First-principles data

We ran r2SCAN on polar o-ZrO2 co-doped on the cation sublattice with Al (6.25%) and Ta (6.25%) (stress-free, one quasi-random Zr28Al2Ta2O64 cell, single domain, axis 1 the long one and 3 along the polarization as counted from fluorite) (remark: not checked against measurements) and found that its piezoelectric constant d33 is -2.4 pm/V, its piezoelectric constant d31 is -9.6 pm/V, its piezoelectric constant d32 is -2.7 pm/V, its piezoelectric constant d15 is -8.5 pm/V, its piezoelectric constant d24 is 11.1 pm/V and its piezoelectric constant d33,f of a clamped film (along c) is -5.07 pm/V. When Ca/Ti co-substituted wurtzite AlN with cation-site fractions of 25% Ca and 25% Ti (stress-free, one quasi-random Al24Ca12Ti12N48 cell, single domain) is calculated with PBEsol (remark: the same calculation in r2SCAN+rVV10 missed its lab check), the piezoelectric constant d33 is 21.5 pm/V, the piezoelectric constant d31 is -8.2 pm/V, the piezoelectric constant d15 is -4.0 pm/V and the piezoelectric constant d33,f of a clamped film (along c) is 10.95 pm/V.